First-principles data

Task: estimate the hybrid DFT (HSE06) result for Nb₅VIn₂ intermetallic in I4/mmm.
Answer: E_form -0.08 eV/atom

Q: What does DFT-PBEsol give for the cobalt nickel germanide CoNi₂Ge₃ in P4/mmm?
A: The E_form is -0.11 eV/atom.

Task: estimate the DFT-PBEsol result for Hf₂TiGeC₄ in P3m1.
Answer: E_form -0.02 eV/atom

Experiment gives Zn2SiO4 (willemite, R-3) a formation enthalpy of -1636.5 kJ/mol (298 K).
Q: What does optB88-vdW give for Zn2SiO4 in Cmmm?
A: The E_form is -2.03 eV/atom.